[ωB97M-V/SMD//B3LYP-D4 with 12 explicit outer waters] reaction [Cr(C4H5O6)(H2O)4]²⁺ ⇌ [Cr(C4H4O6)(H2O)4]⁺ + H⁺ in aqueous solution, ligand, in any protonation state: L-tartrate (remark: this method missed its lab check; the method's mean absolute error on like measurements is 1.6 log units): dissociation constant (pKa, 25 °C) = 1.1, standard Gibbs free energy change for the reaction at 25 °C = 6.2 kJ mol⁻¹